At the GGA-PBEsol level, the tungsten titanium oxide WTiO$_4$ (P2$_1$2$_1$2) shows a volume of 10.7 Å³ per atom.